Computed values

1. Cr3PtN in P-4m2, No. 115: r2SCAN with spin–orbit coupling Pt orbital magnetic moment (spin quantization axis along c) -0.012 Bohr magnetons, Pt orbital magnetic moment (spin quantization axis along a) 0.002 Bohr magnetons
2. Pmc2_1 ScAlN2 (010) [wurtzite (10-10)] covered by P6_322 CaTa4O11 (10-12): r2SCAN+rVV10 W_sep 2.27 J m-2
3. BaSr3F8 in Pm-3m, No. 221, point defect F_i: r2SCAN with HSE06 band edges transition level ε(+1/0) measured from the VBM 0.39 eV
4. amorphous Al0.8Si0.2O0.97N0.42 on 4H-SiC: r2SCAN with hybrid band edges (remark: a learned potential made the glass; this method missed its lab check) VBO (barrier for holes) 1.304 eV
5. Ca4AuN2 in Cmcm, No. 63, Mössbauer signal from 197Au nuclei: DFT (r2SCAN) quadrupole splitting (QS) at the Au site 2.32 mm/s, main component V_zz of the EFG tensor at Au 19.9 ×10²¹ V/m², η of the EFG at Au 0.79
6. GdxBi1−xVO4 (x = 0.625) in I4_1/amd, No. 141, random mixed crystal: DFT (r2SCAN) net spin magnetization 0.00 μ_B/atom
7. AgZnF3 in R-3, neutral Zn vacancy, Zn-rich: DFT (r2SCAN) ΔE_f without atomic relaxation 7.64 eV
8. NaLiIrCl6 in P-31c, No. 163: DFT (r2SCAN) computed band gap in the presence of spin-orbit coupling 0.31 eV
9. Ca4SbAsO in I4mm, No. 107: r2SCAN with spin–orbit coupling carrier concentration n = p in the undoped material at 600 K 4.3e+13 cm⁻³
10. monoclinic zirconium dioxide, Ge_Zr-Cl_O associate: hybrid DFT (HSE06) pair binding energy (> 0 is attractive) for Fermi level at the conduction band minimum 0.50 eV
11. Nb14FePt in P4/mmm: DFT (r2SCAN) main component V_zz of the EFG tensor at Fe -0.06 ×10²¹ V/m², main component V_zz of the EFG tensor at Pt 1.85 ×10²¹ V/m², η of the EFG at Pt 0.00
12. C6H4FeN3O4S in P-1: r2SCAN with spin–orbit coupling orbital contribution to the Fe magnetic moment with spins oriented along [−0.56 0.02 1] 0.011 Bohr magnetons, orbital contribution to the Fe magnetic moment with spins oriented along [−0.52 1 −0.22] 0.017 Bohr magnetons
13. Hf3Fe2Ag in P4/mmm: DFT (r2SCAN) mean spins by Hirshfeld partitioning (Fe) 1.30 μB
14. CuMnTe2 in P-4m2, No. 115: r2SCAN with spin–orbit coupling MAE density -1.03 MJ/m³, MCA energy -0.70 meV per magnetic atom
15. Ga2TeS2 in Cc: r2SCAN+rVV10 rms displacement of S along the a axis at 298 K 0.117 Å, root mean square displacement (RMSD) of S along the crystallographic b axis at 298 K 0.121 Å, rms displacement of S along c at 298 K 0.134 Å
16. Ba5Si2Sb in I4/mcm: DFT (r2SCAN) per-atom electron population of the occupied Ba(5p) states 6.0, barycentre of the filled part of the Ba 5p band referenced to the Fermi energy -14.36 eV, per-atom electron population of the occupied Si(3p) states 4.0, barycentre of the filled part of the Si 3p band referenced to the Fermi energy -1.53 eV, per-atom electron population of the occupied Sb(5s) states 1.8, barycentre of the filled part of the Sb 5s band referenced to the Fermi energy -8.91 eV